Calculated properties

GFN1-xTB (tight binding) run on GaAl2BP4 (R3m), +2.4% biaxial strain in the (0001) plane, other dimensions held finished: energy relative to the unstrained cell = 12.90 meV/atom, mean in-plane stress, positive in tension = 4.189 GPa
DFT-PBEsol run on α-Si3N4 (P31c), +4.5% biaxial strain in the (11-20) plane finished: energy relative to the unstrained cell = 58.06 meV/atom, mean in-plane stress, positive in tension = 18.81 GPa